Computed values

r2SCAN run on BiAlO₃ [Imma, No. 74] finished: mass per unit volume = 8.752 g/cm3, avg. NN distance rNN = 2.015 angstrom, lattice parameter along the a axis = 5.326 angstrom, unit-cell edge length b = 7.528 angstrom, c = 5.375 angstrom, ⟨d⟩ from the Bi site to its 12 NNs = 2.680 angstrom; vs measured: BiAlO3 (perovskite, R3c): density = 8.201 g/cm³ (from unit-cell volume)
PBE run on Ni (nickel), AFM, alternating (111) planes finished: mass per unit volume = 8.994 g/cm3, avg. NN distance rNN = 2.481 angstrom; vs measured: Ni (fcc, Fm-3m): density = 8.9 g/cm³ (298 K)
PBEsol run on B2 ZnAu finished: mass per unit volume = 14.21 g/cm3, avg. NN distance rNN = 2.710 angstrom, lattice parameter along the a axis = 3.129 angstrom, ⟨d⟩ from the Zn site to its 8 NNs = 2.710 angstrom; vs measured: a = 3.15 Å (β' cP2)
PBEsol run on Sb₄GaN₅ [R3m, No. 160] finished: mass per unit volume = 5.710 g/cm3, avg. NN distance rNN = 2.092 angstrom, lattice parameter along the a axis = 3.233 angstrom, c = 60.40 angstrom, ⟨d⟩ from the Sb site to its 4 NNs = 2.417 angstrom
r2SCAN run on Y2Zr2O7 [Fd-3m], -0.8% biaxial strain in the (001) plane finished: mass per unit volume = 5.489 g/cm3, avg. NN distance rNN = 2.127 angstrom, shortest O–neighbor distance in the first coordination shell = 2.075 angstrom, d_max from O to its first coordination shell = 2.264 angstrom, lattice strain perpendicular to the (001) planes = 0.531 %
PBE run on rock-salt tin selenide finished: mass per unit volume = 5.926 g/cm3, avg. NN distance rNN = 3.026 angstrom, lattice parameter along the a axis = 6.051 angstrom, ⟨d⟩ from the Sn site to its 6 NNs = 3.026 angstrom; vs measured: a = 6.02 Å (halite, 298 K); SnSe (orthorhombic, Pnma): density = 6.18 g/cm³
PBE+D3(BJ) run on SiO₂ (silica) [I4/mcm, No. 140] finished: mass per unit volume = 2.596 g/cm3, avg. NN distance rNN = 1.673 angstrom, lattice parameter along the a axis = 5.702 angstrom, c = 4.728 angstrom, ⟨d⟩ from the O site to its 2 NNs = 1.673 angstrom; vs measured: SiO2 (amorphous, fused quartz glass): density = 2.2 g/cm³ (293 K)
PBEsol run on LuVIn [Fmm2] finished: mass per unit volume = 9.155 g/cm3, avg. NN distance rNN = 2.891 angstrom, lattice parameter along the a axis = 4.814 angstrom, unit-cell edge length b = 4.831 angstrom, ⟨d⟩ from the In site to its 14 NNs = 3.199 angstrom
PBEsol run on Cs₂YAgCl₆ [Fm3̄m, No. 225], ε_biax = -1% in the (001) plane finished: mass per unit volume = 3.840 g/cm3, avg. NN distance rNN = 2.823 angstrom, shortest Cl–neighbor distance in the first coordination shell = 2.595 angstrom, d_max from Cl to its first coordination shell = 2.729 angstrom, lattice strain perpendicular to the (001) planes = 1.015 %
PBE run on willemite-II silicon nitride finished: mass per unit volume = 3.406 g/cm3, avg. NN distance rNN = 1.757 angstrom, lattice parameter along the a axis = 6.492 angstrom, shortest Si nearest-neighbor distance = 1.757 angstrom; vs measured: Si3N4 (hexagonal): density = 3.2 g/cm³ (293 K)
PBE run on BaYO₃ [Imma, No. 74] finished: mass per unit volume = 5.332 g/cm3, avg. NN distance rNN = 2.332 angstrom, lattice parameter along the a axis = 6.187 angstrom, unit-cell edge length b = 8.819 angstrom, c = 6.261 angstrom, ⟨d⟩ from the Y site to its 6 NNs = 2.253 angstrom
PBE+D3(BJ) run on ordered AlTe₀.₅Se₀.₅ [R3m, No. 160] finished: mass per unit volume = 3.938 g/cm3, avg. NN distance rNN = 2.549 angstrom, lattice parameter along the a axis = 3.904 angstrom, ⟨d⟩ from the Al site to its 4 NNs = 2.565 angstrom
PBEsol run on PbTiS₄ [Cmmm, No. 65] finished: mass per unit volume = 4.724 g/cm3, avg. NN distance rNN = 2.434 angstrom, lattice parameter along the a axis = 8.375 angstrom, unit-cell edge length b = 8.493 angstrom, c = 3.788 angstrom, ⟨d⟩ from the Ti site to its 6 NNs = 2.407 angstrom
PBEsol run on wurtzite zinc selenide finished: mass per unit volume = 5.358 g/cm3, avg. NN distance rNN = 2.439 angstrom, lattice parameter along the a axis = 3.977 angstrom, c = 6.533 angstrom, ⟨d⟩ from the Zn site to its 4 NNs = 2.440 angstrom; vs measured: density = 5.26 g/cm³ (wurtzite, 300 K), a = 3.98, c = 6.53 Å (wurtzite)
PBE run on IrNi₃Sn₄ [R3m, No. 160] finished: mass per unit volume = 10.01 g/cm3, avg. NN distance rNN = 2.633 angstrom, lattice parameter along the a axis = 8.107 angstrom, c = 7.370 angstrom, ⟨d⟩ from the Ir site to its 13 NNs = 3.084 angstrom
PBEsol run on Mg2CdZn3S6 [P3m1] finished: mass per unit volume = 3.582 g/cm3, avg. NN distance rNN = 2.366 angstrom, lattice parameter along the a axis = 3.905 angstrom, c = 19.29 angstrom, ⟨d⟩ from the S site to its 4 NNs = 2.400 angstrom